[DD-RSH-CAM] ordered In0.5Al0.5P (space group P-4m2), Ni substituting for In (NiIn) (remark: this charge state isn't settled): nearest-neighbour Ni–P distance, charge state 0 = 2.40 Å, displacement of Ni from the lattice site in charge state 0 = 0.01 Å, nearest-neighbour Ni–P distance, charge state -1 = 2.42 Å, displacement of Ni from the lattice site in charge state -1 = 0.09 Å